Q: What does r2SCAN+SOC give for neutral Vac_Sn (next to 3 Ge and 1 Sn) in Ge3SiSn2 (P1) (pure-element reservoirs, 24-atom supercell) (remark: doubtful: it includes the strain energy of another functional's geometry)?
A: The formation energy E_f is 2.15 eV.

Q: What does r2SCAN give for In2Ti(100) (Cmmm) (8.5 Å thick)?
A: The mean NN distance is 2.936 Å, the vertical distance between the film's topmost and bottommost nuclei is 7.922 Å and the shortest interatomic distance is 2.833 Å.

Q: What does HSE06 give for Ge substituting for As (next to 3 Al and 1 In) in In4Al3As7 (Imm2) (1 in 14)?
A: The substitution energy E_sub is 2.08 eV.

Q: What does r2SCAN+rVV10 give for S2Zr(100) (P2_1/m) (4.8 Å thick)?
A: The E_surf is 0.34 J/m2.

Task: estimate the r2SCAN result for GeHgSb2(110) (I-42d) (4.5 Å thick).
Answer: CBM depth below vacuum 4.44 eV

Q: What does PBEsol give for neutral O_i in IrPTi (Pnma) (pure-element reservoirs, 24-atom supercell)?
A: The formation energy E_f is -0.61 eV.

Q: What does TM give for Hg substituting for Ga in Zr2Pt2GaAl (P-6m2) (1 in 6)?
A: The density of electronic states g(E) within roughly 0.4 eV on either side of the Fermi level is 0.646 states/eV per atom.

Q: What does PBEsol give for Mn_Al (site 1 of 3) in Al5Mo (P6_322) (1-in-30 replacement)?
A: The density of electronic states g(E) within roughly 0.4 eV on either side of the Fermi level is 0.299 states/eV per atom, the DOS spin polarization near EF is 12.72 %, the net spin magnetic moment per cell is 4.007 μ_B and the largest local spin magnetic moment μ_spin is 3.205 μ_B.

Q: What does HSE06 give for the (11-20) surface of CaLaPd2As2 (P-3m1) (8.6 Å film) (remark: doubtful: it includes the strain energy of another functional's geometry)?
A: The E_surf is 1.18 J/m2.

Q: What does optB88-vdW give for Ba3Bi4In2(010) (C2/m) (9.8 Å thick)?
A: The workfunction is 3.52 eV.

Task: estimate the r2SCAN result for neutral Vac_Ti in B2RuTi2 (P4/mbm) (pure-element reservoirs, 30-atom supercell).
Answer: formation energy E_f 5.40 eV

Q: What does PET-OMat-S (machine-learned potential) give for Ga substituting for Hf in rock-salt HfN (Fm-3m) (1 in 16)?
A: The substitution energy E_sub is 4.20 eV.